HSE06 on r²SCAN geometries predicts that a Ga atom (bonded to 4 O at 1.82 to 1.85 Å) in low-density amorphous structure of InGaZnO4 at 5.24 grams per cubic centimetre (quenched, defect-free, sample ID 5) (remark: such values missed their lab check; a learned potential made the glass) has a ⁷¹Ga C_Q of -14.2 MHz.